Computed values

rhombohedral Br2H2Th in R-3m, #166 by r2SCAN -> band gap Eg neglecting spin-orbit coupling (r2SCAN) 3.32 eV
tetragonal Al4LaPd8 in I4/mmm, #139 by r2SCAN -> reflectivity for light of wavelength 450 nm 51 %, reflectivity for light of wavelength 550 nm 55 %, reflectivity for light of wavelength 633 nm 59 %, reflectivity for light of wavelength 650 nm 59 %
triclinic Ca2P2O7·2H2O by r2SCAN -> elastic stiffness constant C11 131 GPa, elastic stiffness constant C12 28.6 GPa, elastic stiffness constant C13 29.6 GPa, elastic stiffness constant C22 84.9 GPa, elastic stiffness constant C23 29.6 GPa, elastic stiffness constant C33 75.3 GPa
CaSc2In9 in P4/mmm by r2SCAN -> interband part of Im ε(ω) at a photon energy of 0.5 eV 52, interband part of Im ε(ω) at a photon energy of 0.75 eV 51, interband part of Im ε(ω) at a photon energy of 1 eV 55, interband part of Im ε(ω) at a photon energy of 1.25 eV 48, interband part of Im ε(ω) at a photon energy of 1.5 eV 43, interband part of Im ε(ω) at a photon energy of 2 eV 23
MgRuRhSb in F-43m by r2SCAN -> shear modulus 84.9 GPa, modulus of elasticity in tension 219 GPa, Poisson's ratio ν 0.29, calculated density 9.45 g/cc, inverse volume compressibility 176 GPa, universal anisotropy index (5G_V/GR + KV/KR − 6) 0.12
monoclinic Au2PbRb2 in C2/c, #15 by r2SCAN -> D(EF) with spin-orbit interaction 0.25 per eV per atom
hexagonal Bi2SnZr6 in P-62m, #189 by r2SCAN -> PDOS(EF) of zirconium 4d orbitals per eV per atom of Zr 0.36, PDOS(EF) of tin 5s orbitals per eV per atom of Sn 0.003, PDOS(EF) of tin 5p orbitals per eV per atom of Sn 0.033, PDOS(EF) of bismuth 6s orbitals per eV per atom of Bi 0.002, PDOS(EF) of bismuth 6p orbitals per eV per atom of Bi 0.036
Sr2CaAl9 in R-3m by r2SCAN -> NN Al–Al separation 2.70 Å, minimum calcium–aluminum bond distance d_min 3.32 Å, minimum strontium–aluminum bond distance d_min 3.33 Å
monoclinic InLi3O6Rh2 in C2/m, #12 by r2SCAN -> E_above_hull 5 meV atom⁻¹, E_coh 4.52 eV per atom, calculated density 6.11 g/cc
RbSbSeO6 in P312, 121Sb Mössbauer spectrum by r2SCAN -> δ(Sb) relative to InSb 7.56 mm/s, e²qQ for Sb -2.75 mm/s, electric field gradient Vzz at Sb 6.28 ×10²¹ V/m², η of the EFG at Sb 0.00
triclinic C17H13F4NO in P-1, #2 by r2SCAN+rVV10 -> electric field gradient Vzz at O 16.6 ×10²¹ V/m², η of the EFG at O 0.51, magnitude of the O quadrupole coupling constant 10.2 MHz, position of the highest-frequency peak in the oxygen NQR spectrum 2.94 MHz, electric field gradient Vzz at N -7.14 ×10²¹ V/m², η of the EFG at N 0.33
tetragonal AuCuLaSi2 in I-4m2, #119 by r2SCAN -> ε1 at 633 nm 4.4, imaginary part of the dielectric constant at a wavelength of 633 nm 16